Crystal & Space group & System & Functional & Result \\
\hline
hexagonal B4 Ca1 V1 & P6/mmm & (11-20) slab, 9.1 Å film & BEEF-vdW & electronic DOS in a window of about ±0.2 eV centered on the Fermi energy 0.355 states/eV per atom \\
monoclinic Ta2 Te4 Ti1 & C2/m & (110) slab, 3.5 Å film & r²SCAN & electronic DOS in a window of about ±0.2 eV centered on the Fermi energy 0.398 states/eV per atom; spin polarisation near the Fermi level 88.43 %; maximum atom-resolved spin moment 1.557 μB \\
Ta4Nb5 & I4/mmm & (100) surface, 9.8 Å film & r²SCAN & electronic DOS in a window of about ±0.2 eV centered on the Fermi energy 0.789 states/eV per atom \\
orthorhombic Ni5 Si1 & Cmmm & (010) slab, 5.1 Å film & LDA+SOC & electronic DOS in a window of about ±0.2 eV centered on the Fermi energy 1.229 states/eV per atom; maximum atom-resolved spin moment 0.306 μB; largest single-atom μ_orb (magnitude) 0.022 μB \\